Formula	Space group	System	Method	Result
K<sub>2</sub>SrSnS<sub>4</sub>	I-42m	biaxial ε<sub>∥</sub> = -3%, (001) plane	hybrid DFT (HSE06)	calculated bandgap energy 3.46 eV
double perovskite Sr2AlTaO6	Fm-3m	+2% biaxial strain in the (110) plane	optB88-vdW	strain energy E<sub>s</sub> 10.80 meV/atom; half-trace of the in-plane stress tensor (compression negative) 6.981 GPa